We ran PBEsol+SOC on RbCuSe (P6̄m2) (remark: doubtful: the gap is so narrow that the bands may be crossed or inverted) and found that its computed band gap is 0.02 eV.